DFT results

formula, functional, remark, result
the reaction Al(CH3)Cl* → Al(CH3)* + Cl* on Al-terminated θ-CuAl2(001), rev-vdW-DF2, this method missed its lab check, activation barrier from the adsorbed reactant 0.43 eV
the reaction CH3OH* → CH2OH* + H* on Si-terminated NiSi2(111), r2SCAN+rVV10//rev-vdW-DF2, the same calculation in rev-vdW-DF2 missed its lab check, activation barrier from the adsorbed reactant 1.76 eV; energy of the transition state relative to the gas-phase reactant 1.16 eV